(11-20) NiAs-type ZrTe surface, slab thickness = 7.5 Å by DFT (PBEsol) → vacuum work function 3.88 eV
WC-type NbN, Ta at the Nb position (Ta_Nb), doped with 5.56% tantalum by DFT (r2SCAN) → near-Fermi-level density of states (DOS, window half-width ≈ 0.4 eV) 0.096 states/eV per atom
HfCoNiSi2 (space group I-4m2) by PET-OMat-S (machine-learned potential) → atomic volume 13.4 A^3/atom
GeTe, two-dimensional crystal by hybrid DFT (HSE06) → electron affinity χ 3.28 eV
YScSi2O7 (space group C2), N at the O position (N_O) (site 4 of 4), doped with 7.14% nitrogen by DFT (PBEsol) → a 6.668 Å, unit cell dimension b 8.761 Å, lattice parameter c 4.724 Å, average distance from the dopant site to its nearest neighbor 1.706 Å, atomic volume change ΔΩ/Ω_0 1.428 %
tetragonal BaFe2As2 by DFT (PBE) (remark: doubtful) → a 3.972 Å, lattice parameter c 12.65 Å, volumetric mass density 6.636 g/cm3, mean NN distance 2.547 Å, shortest nearest-neighbor distance 2.329 Å; vs measured: a = 3.957, c = 12.969 Å (tetragonal, 175 K)
(11-20) CdHgZn3S5 surface (space group R3m), slab thickness = 5.9 Å by DFT (r2SCAN) → electron affinity χ 3.95 eV
ilmenite-type MgSiO3, Au at the Mg position (Au_Mg), 1 in every 14 substituted by PBE+D3(BJ) → total spin moment per cell 1 μB, largest on-site spin moment 0.500 μB